Calculated properties

According to BEEF-vdW, Lu$_{2}$NbVO$_{8}$ [I$\bar{4}$] (remark: doubtful: the cell and its end members may not have kept one structure) has a mixing energy relative to LuVO$_{4}$ and LuNbO$_{4}$ in the I41/a structure of 3.590 meV/atom.